DFT results

Within TASK, V_O+S near the SiO₂/4H-SiC polar-face interfaces (0.7 Å inside the amorphous SiO₂ layer from interface 2, which it forms with the C face ((000-1)) of 4H-SiC) (remark: one site in one model; shallow levels aren't counted) is found to have a stable charge state across the 4H-SiC band gap of 0.00 e.